Simulation summary

r²SCAN gives rhombohedral CuIrBa$_2$ in No. 160 (+1.5% biaxial strain in the (0001) plane, other dimensions held) (remark: without LO-TO splitting) a highest zone-center phonon frequency of 166 cm⁻¹. PET-OMat-S (machine-learned potential) predicts that tetragonal Mg$_4$RbP$_2$As in No. 123 has a shear modulus (Hill average) of 15.60 GPa, a Young's modulus (Hill average) of 39.55 GPa, an elastic constant C11 of 86.31 GPa, an elastic constant C12 of 12.92 GPa, an elastic constant C13 of 6.90 GPa and an elastic constant C33 of 43.97 GPa. HSE predicts that tetragonal AuGeP$_2$ in No. 122 has a calculated band gap of 0.0 eV. HSE predicts that orthorhombic ruthenium monosilicide (RuSi) in No. 62 has a density of states within about 0.2 eV of the Fermi level of 0.403 states/eV per atom. HSE gives LaPt3B in Pm-3m a density of states within about 0.2 eV of the Fermi level of 0.536 states/eV per atom. r²SCAN predicts that trigonal MoHf$_3$C$_2$Si$_2$ in No. 156 has a volume of 15 Å³ per atom. GGA-PBEsol predicts that orthorhombic AuCsSe in No. 63 (remark: without LO-TO splitting) has a highest zone-center phonon frequency of 234 cm⁻¹. HSE predicts that RuPtGaAl in F-43m (remark: without LO-TO splitting) has a highest zone-center phonon frequency of 296 cm⁻¹. r²SCAN predicts that cubic GaY$_3$N in No. 221 (+0.8% uniaxial strain along [001]) has a resistivity from phonons at 300 K (in the basal plane) of 27.67 μΩ cm, a resistivity from phonons at 300 K (along c) of 27.57 μΩ cm, an electron-phonon coupling constant λ of 0.244 and an electrons' mean free path at 300 K of 8.525 nm. HSE predicts that trigonal TaHfSe$_2$Te$_2$ in No. 164 (remark: doubtful: it includes the strain energy of another functional's geometry) has a formation energy of -1.0 eV per atom. PET-OMat-S (machine-learned potential) predicts that Sr2CaO3 in P-3m1 (+1% biaxial strain in the (0001) plane) has a volume of 17 Å³ per atom. GGA-PBEsol predicts that hexagonal ordered TaW$_{0.5}$Mo$_{0.5}$P$_2$ in No. 187 (remark: without LO-TO splitting) has a highest zone-center phonon frequency of 437 cm⁻¹.